- reaction of [MoO2(OH)2(H2O)] with C6H6O2 in water to give [MoO2(C6H5O2)(OH)(H2O)] and H2O, ligand, in any protonation state: catecholate: ωB97M-V/C-PCM//B3LYP-D4 with no outer waters (remark: not checked against measurements, and ωB97M-V/SMD's mean absolute error on binding constants is 8.1 log units) log10 of the equilibrium constant at 25 °C 0.8
- adsorbate-free monoclinic ZrO2(-111) surface, ordered monolayer of the sulfonic acid C18H38O3S (R-SO3H → RSO3* + H*, R = octadecyl, H* on a surface anion): r²SCAN+rVV10 on rev-vdW-DF2 geometries (remark: this kind of calculation missed its lab check) packing density with the lowest energy per molecule (out of 2.25 and 4.51) 2.25 molecules/nm²
- Sn in place of one Si atom 6.1 Å below the Si-terminated CoSi2(111) surface: r²SCAN+rVV10 on rescaled rev-vdW-DF2 geometries (remark: the same calculation in rev-vdW-DF2 missed its lab check on pure metals; the thin clean slab is slightly more stable with its upper planes slid) substitution energy (Sn taken from solid α-Sn, Si returned to solid Si) 1.85 eV
- dissociation of adsorbed SiH2F into adsorbed SiHF and H on Ir(211): harmonic transition-state theory on rev-vdW-DF2 (remark: this method missed its lab check on barriers; the saddle is mainly another motion than the bond's breaking) log10 of the backward rate constant in s⁻¹ (300 °C, per site at unit coverages) -0.4
- amorphous InGaZnO4 (cooled at 270 K/ps), H atom (neighbours Ga at 1.62 Å (which has 3 O), In at 2.14 Å (4 O); nearest O at 2.78 and 2.81 Å) at an O vacancy holding one H (charge 0; as H on metal; the missing O was bonded to 2 In and 1 Ga; nearest metals Ga at 1.7 Å, In at 2.3 Å, In at 3.3 Å, Ga at 3.5 Å and Zn at 3.7 Å): HSE06 on r²SCAN geometries (remark: not checked against measurements; a learned potential made the glass; this form is never the stable one in HSE06) isotropic ¹H hyperfine coupling 11 MHz, principal ¹H hyperfine value (smallest in size) 8.4 MHz, principal ¹H hyperfine value (middle in size) 8.7 MHz, principal ¹H hyperfine value (largest in size) 16.0 MHz
- amorphous SiO2 with 4.1 OH per nm², reaction Ru(tmm)(CO)3 → Ru(tmm)(CO)2* + CO (Ru(tmm)(CO)3 = tricarbonyl(trimethylenemethane)ruthenium) at a full inhibitor layer of tris(dimethylamino)(methyl)silane (bound by SiMe(NMe2)3 + H* → SiC5H15N2* + C2H7N; 1.4 per nm²), 1.45 nm² cell, gas at 10 Pa: transition-state theory on rev-vdW-DF2//r²SCAN+rVV10 (remark: not checked against measurements; one patch of a glass that a learned potential made; the slab has a lower form; with estimated vibrations) Arrhenius activation energy of the reaction from the adsorbed state (250 °C) 1.96 eV, log10 of the rate constant of the reaction from the adsorbed state in s⁻¹ (250 °C) -7.0, log10 of the reverse rate constant in s⁻¹ (250 °C) 12.3, log10 of the reaction probability per collision (250 °C) -19.9
- fluorinated (10-10) facet of wurtzite-phase ZnO carrying 11.9 F per square nanometre, reaction Zn* + 2 F* + 2 N2H4(g) → Zn vacancy + ZnF2(N2H4)2(g) at a top Zn atom (originally bonded to 4 F and 1 O), 1.34 nm² supercell: HSE06-D3(BJ)//r²SCAN+rVV10 (remark: not checked against measurements; the surface is metastable, as it has a lower form) overall reaction energy per atom removed 0.54 eV
- freestanding (110)-oriented monoclinic Hf0.5Zr0.5O2 (P21/c) thin film with a thickness of 5 cation layers, bare, with alternating planes of hafnium and zirconium: one-shot HSE06 on r²SCAN+rVV10 orbitals and geometries (remark: not checked against measurements) surface energy (mean of both faces) 1.6 J/m2, energy relative to the bulk monoclinic (P21/c) phase 786.5 meV per cation, energy of the crystal that it was cut from relative to the bulk monoclinic (P21/c) phase 0.1 meV per cation
- MoOCl4 (space group P-1): r²SCAN+rVV10//rev-vdW-DF2 (remark: not checked against measurements; has imaginary modes) harmonic free energy of formation at 200 °C (from solid Mo and O2 gas at 1 bar and Cl2 gas at 1 bar) -0.981 eV/atom, harmonic free energy of formation at 300 °C (from solid Mo and O2 gas at 1 bar and Cl2 gas at 1 bar) -0.918 eV/atom, harmonic free energy of formation at 400 °C (from solid Mo and O2 gas at 1 bar and Cl2 gas at 1 bar) -0.856 eV/atom
- OH-terminated amorphous HfO2 (6.7 OH nm⁻²), reaction OH* + iPrOH → OiPr* + H2O (iPrOH = isopropanol), 1.19 nm² surface unit cell, gas-phase pressure of 10 Pa: transition-state theory on r²SCAN+rVV10 (remark: not checked against measurements; one patch of a glass that a learned potential made) Arrhenius activation energy of desorption of the gaseous product (250 °C) 0.89 eV, log10 of the prefactor of desorption of the gaseous product in s⁻¹ (250 °C) 16.1, log10 of the rate constant of desorption of the gaseous product in s⁻¹ (250 °C) 7.5
- polar orthorhombic (Pca21) HfO2 with La on 12.5% of the cation sites and W on 6.25% of the cation sites, stress-free, one quasi-random Hf26La4W2O64 cell: HSE (remark: not checked against measurements) Hill bulk modulus 149 GPa, Hill shear modulus 79 GPa
- PbZrO3 (space group Pbam, orthorhombic), Al-on-Pb substitution, Wyckoff letter h, multiplicity 4, 8-fold coordinated by O, mean bond length 2.73 Å: r²SCAN unpaired electrons (charge +1) 0.0, unpaired electrons (charge 0) 1
- H interstitial near the m-HfO2(001)/a-SiO2 interface, host a-SiO2, depth from interface 2: 0.5 Å, bonded neighbors: 1 O at q = +1, 2 Hf at q = -1: r²SCAN (remark: one site in one model; a metastable level in HSE06; the H stays a proton, with its electrons on the stack's own atoms; the same calculation in HSE06 missed its lab check) transition level above valence band of monoclinic HfO2 (+1/0) 4.20 eV, transition level above valence band of monoclinic HfO2 (0/-1) 2.50 eV
- gas-phase dissociative ionization e⁻ + TiF4(SMe2) → TiF3(SMe2)⁺ + F + 2 e⁻: r²SCAN-D4//ωB97X-D3(BJ) (remark: not checked against measurements) thermochemical threshold energy at 0 K 12.37 eV
- *WO2Cl2 + *SiI3 → *WO2Cl + *SiClI3 on Si-terminated tetragonal-phase WSi2(112): r²SCAN+rVV10//rev-vdW-DF2 (remark: the same calculation in rev-vdW-DF2 missed its lab check; only an estimate, as no saddle converged; further bonds break past the saddle) activation barrier from the separately adsorbed reactants 1.33 eV
- wurtzite GaN, N–N complex (N_i–N_i), charge 0, atom: N with 2 N at 1.24 to 1.36 Å and 1 Ga at 1.89 Å, part of the defect: r²SCAN Bader charge of N (ground state) -0.38 e, change in the Bader charge of N (from the perfect crystal) 1.23 e
- first transition state in the aqueous cleavage of the In-O bond of [In(OH)3-OSi(OH)3]⁻ (a cluster model of a silicate of In) by F⁻, 3 further explicit waters, etchant at 1 mol/L, a path on which the metal first binds the new group; at this point: In-F forms: ωB97M-V/SMD//B3LYP-D4 (remark: continuum solvation is poor at so high a charge) In-O Wiberg bond order (bond to the leaving group) 0.49, intrinsic atomic orbital charge on the central In 1.56 e, intrinsic atomic orbital charge on the leaving O -1.08 e, In-F Wiberg bond order (forming bond) 0.12
- *AlBrI → *AlBr + *I on Al3Ta(110) (Al-terminated): RPBE//rev-vdW-DF2 activation barrier from the adsorbed reactant 0.50 eV
- gaseous GaC5H12N in the saturated vapor over solid Ga2(C5H10N)2H4 (C5H10N has SMILES C1CC[N-]CC1), molecular crystal, space group P21/c, Z = 2 in the primitive cell: r²SCAN-D4//rev-vdW-DF2 (remark: the same calculation in rev-vdW-DF2 missed its lab check on differences between like compounds; melting and decomposition are ignored; this method overstates metal-organics' vapor pressures, on average over tenfold) mole fraction (at the temperature where the vapor pressure is 1 Torr) 1e-08
- the gas-phase dissociative ionization e⁻ + InFI2 → InI2⁺ + F + 2 e⁻: B2GP-PLYP-D3(BJ)//ωB97X-D3(BJ) (remark: not checked against measurements) thermochemical threshold energy at 0 K 11.70 eV
- the aqueous conversion of [Ti(C5H7NO4)(OH)2(H2O)] (distorted octahedral, singlet, ligand bound by 1 amine N and 2 carboxyl O) to [TiO(C5H8NO4)(OH)(H2O)2] (trigonal bipyramidal, singlet, ligand bound by 1 carboxyl O, protonated at amine N), balanced by liquid water; ligand, in any protonation state: L-glutamate: ωB97M-V/SMD//B3LYP-D4 with no outer waters (remark: not checked against measurements) standard Gibbs energy change at 25 °C 24.6 kJ/mol
- AlN(0001) surface with 3/4 of the topmost Al atoms terminated by NH2 and the remaining 1/4 by NH3, O atom (bonded to C and Al; accepting 2 H bonds from N) of intact adsorbed AlMe2(OiPr), areal coverage of 1.00 per square nanometer: HSE06 ΔSCF on r²SCAN+rVV10 geometries (remark: not checked against measurements; the slab has an unscreened polarization field) core-level O 1s binding-energy shift (relative to O bonded to C and Al in gaseous AlMe2(OiPr)) -1.95 eV
- CH3CH(CH3)NCHCNCH(CH3)CH3 adsorbed on the Co/Si-terminated CoSi(100) surface: rev-vdW-DF2 (remark: this method missed its lab check) formation energy (against CH4(g), NH3(g) and H2(g)) 5.50 eV
- Si2N2O (space group Cmc21), vacancy of Si next to interstitial H, in its lowest form at each charge: HSE (remark: the supercell may bias an open shell's anisotropy; not checked against measurements) slope of the formation energy with tensile biaxial strain in the (001) plane (charge -2, Fermi level at the valence band top) -91 meV/%, slope of the formation energy with tensile strain under uniaxial stress along [100] (charge -2, Fermi level at the valence band top) -75 meV/%
- thermal ALD of RhAl on Al/Rh-terminated RhAl(110) from Rh(Me-amd)(CO)2, then AlI3, then H2, doses: 10 Pa for 2 s then 100 Pa for 10 s then 100 Pa for 10 s, with 5 s purges, Me-amd: N,N'-dimethylacetamidinate: a mean-field microkinetic model on optB88-vdW//rev-vdW-DF2 (worse than guessing on published processes) (remark: this model missed its lab check; growth from the precursor alone may be false; the precursor already loosens a ligand as it lands; the model has no sink for the precursor's carbon, so any that stays limits growth; unlimited, CVD-like growth from an endless supply of gas, off the film's composition, with solid C favoured) net Al growth per cycle (400 °C) 8400 atoms/nm², net Rh growth per cycle (400 °C) 16000 atoms/nm²
- electron-attachment-induced fragmentation of vapor-phase SnF2Cl2 into SnF2Cl⁻ and neutral Cl: CCSD(T)//ωB97X-D3(BJ) (remark: not checked against measurements) thermochemical threshold energy at 0 K -0.54 eV
- V_O in a-In-Ga-Zn-O (In:Ga:Zn = 1:2:1), 171-atom supercell, sample 2, EF at the CBM, referenced to ½O2: DD-PBE0 (remark: a learned potential made the glass; not checked against measurements; corrected for the glass's own relaxation) formation energy at the most stable site (charge +2) 3.05 eV
- amorphous In-Ga-Zn-O (In:Ga:Zn = 10:1:1), O atom (bonded to 3 In and 1 Zn at 1.99 to 2.28 Å) (the higher in coupling of 2 such), quenched structure 2, no defects: LAK on r²SCAN geometries (remark: such values missed their lab check; a learned potential made the glass) quadrupole coupling C_Q of ¹⁷O 2.39 MHz
- decomposition NH2* → NH* + H* over MnP-structured RhSi (011), Si termination, axes b < a < c: harmonic transition-state theory on RPBE//rev-vdW-DF2 log10 of the forward rate constant in s⁻¹ (200 °C) -7.0, log10 of the forward rate constant in s⁻¹ (300 °C) -3.7, log10 of the forward rate constant in s⁻¹ (400 °C) -1.3, log10 of the backward rate constant in s⁻¹ (300 °C, per site at unit coverages) 8.4
- interstitial B at the Σ5 (310)[001] symmetric tilt grain boundary in bcc Mo, 1 B/(0.31 nm² GB), tension ⊥ GB, T = 0 K, fixed lateral cell, 52-site bicrystal, min. width 5.2 Å, GB–GB distance 13 Å, ε vs. clean bicrystal length, tension > 0: r²SCAN normal stress (at 0% strain) -4.2 GPa, normal stress (at 3% strain) 8.4 GPa, normal stress (at 6% strain) 18.6 GPa, normal stress (at 9% strain) 26.3 GPa, normal stress (at 12% strain) 29.3 GPa, normal stress (at 15% strain) 31.4 GPa
- K adatom on freestanding N-doped divacancy graphene with 4 N atoms substituted at the vacancy edge: HSE06+rVV10 on r²SCAN+rVV10 geometries (remark: the same calculation in r2SCAN+rVV10 missed its lab check) binding energy (at its deepest site, against the free atom, positive if bound) 3.33 eV, energy relative to the free atom (at the transition state for passing through) 1.05 eV, energy relative to an adatom on the pristine sheet (at its deepest site) -1.99 eV, energy relative to an adatom on the pristine sheet (at the transition state for passing through) 2.39 eV
- gaseous CS2⁻, doublet, anion of: carbon disulfide: ωB97X-D3(BJ) harmonic wavenumber (mode 1 of 3 in ascending order) 320 cm-1, harmonic wavenumber (mode 2 of 3 in ascending order) 679 cm-1, harmonic wavenumber (mode 3 of 3 in ascending order) 1221 cm-1